Simulation summary

crystal & space group & system & functional & remark & result \\
\hline
zinc telluride & No. 216 & (100) cleavage, interlayer spacing 1.53 Å at the cut, Zn termination on one face and Te on the other & PBEsol on rescaled r2SCAN geometries & not checked against measurements; may depend on the slab's thickness & unrelaxed cleavage energy (total for both faces) 2.72 J/m2 \\
IGZO & No. 160 & (0001) cleavage, cation-ordered R3m phase, cleaved between planes 1.96 Å apart, O-terminated on one side and Ga+O-terminated on the other & r2SCAN+rVV10 on r2SCAN geometries & not checked against measurements; may depend on the slab's thickness & unrelaxed cleavage energy (total for both faces) 4.75 J/m2 \\
titanium digermanide & No. 70 & (001) cleavage, C54, lattice parameters b < a < c, interplanar spacing at the cut 2.19 Å, Ti and Ge in the top layer of each surface & DFT-r2SCAN & not checked against measurements & unrelaxed cleavage energy (total for both faces) 3.46 J/m2; critical cleavage stress σ$_c$ for rigid separation 29.2 GPa; crack opening at the maximum of the traction–separation curve 0.6 Å; rigid W$_{sep}$ per broken bond 0.78 eV \\
alumina & No. 167 & (01-11) cleavage, corundum-type structure, a corrugated cut whose sides interlock by 0.44 Å, with O outermost on both sides & DFT-r2SCAN & not checked against measurements; this cut was chosen for its relaxed work, and a flat one may break fewer bonds & unrelaxed cleavage energy (total for both faces) 6.66 J/m2; critical cleavage stress σ$_c$ for rigid separation 49.4 GPa; crack opening at the maximum of the traction–separation curve 0.45 Å; rigid W$_{sep}$ per broken bond 1.92 eV \\